Computed values

compound	space group	functional	remark	average volume per atom [Å³ per atom]
GaBN2	P-4m2	PBEsol	-	8
Hf3MoZr2C2N4	Amm2	r2SCAN	-	12
Ag3BiS4	I-42m	r2SCAN+SOC	-	25
KCs3H4O4	P1	PBEsol	doubtful: it relaxed to a cell whose proportions differ from the given one's by over 8%	17